Simulation summary

GGA-PBEsol predicts that Li2KBN2 (space group #139) (remark: doubtful: two programs disagree under PBEsol) has a c-axis κ_lat at 300 K of 2.966 W m⁻¹ K⁻¹.
GGA-PBEsol gives Ta3Ge2Si4 (space group #21) a density of states within about 0.2 eV of the Fermi energy of 0.369 states/eV per atom, a GH of 140.1 GPa, an isotropic Young's modulus in the Voigt–Reuss–Hill (VRH) scheme of 336.0 GPa, a νH of 0.199, a polycrystalline longitudinal elastic wave velocity vl of 6.113 km/s and a speed of sound (shear waves, polycrystal) of 3.747 km/s.
r²SCAN+D3(BJ) predicts that W2Nb (space group Cmmm) has a mean atomic volume of 16.3 Å³/atom.
HSE06 predicts that CoNbTa (space group #69) (remark: doubtful: it includes the strain energy of another functional's geometry) has a heat of formation of -0.01 eV atom⁻¹.
GGA-PBEsol predicts that Ni3PdCo2As3 (space group #38) has a density of states within about 0.4 eV of the Fermi energy of 0.478 states/eV per atom, a GH of 55.23 GPa, an isotropic Young's modulus in the Voigt–Reuss–Hill (VRH) scheme of 151.5 GPa, a maximum zone-centre phonon frequency ω_max of the modelled cell of 317.0 cm⁻¹, a formation energy referenced to the P-62m phases of CoNiAs and PdNiAs of -4.969 meV per atom and a νH of 0.372.
AM05 predicts that Pd2Ti (space group #139) (remark: without LO-TO splitting) has a highest Γ-point phonon frequency of 213 cm⁻¹.
rVV10 predicts that ThLaSe4Cl4 (space group #5) (remark: doubtful: the cell and its end members may not have kept one structure) has a formation energy referenced to the C2/m phases of ThSe2Cl2 and LaSe2Cl2 of -20.92 meV per atom.
LDA predicts that Zn4CaTe5 (space group #119) has a heat of formation of -0.55 eV atom⁻¹.